Task: estimate the r2SCAN+rVV10 result for one HF molecule in As₂Se₃ glass (at the TS, bottleneck of one cell, d(center–nearest atom) = 2.54 Å in the unperturbed host, guest–host d_min = 2.44 Å for H···Se) (remark: a learned potential made the glass).
Answer: highest harmonic frequency from the guest-only partial Hessian 3680 cm⁻¹, 2nd highest guest harmonic frequency in the frozen-host approximation 400 cm⁻¹, harmonic vibrational frequency of the guest's 3rd highest mode with the glass atoms frozen 190 cm⁻¹, ω_harm of the guest (4th highest mode, fixed host) 130 cm⁻¹ and ω_harm of the guest (5th highest mode, fixed host) 80 cm⁻¹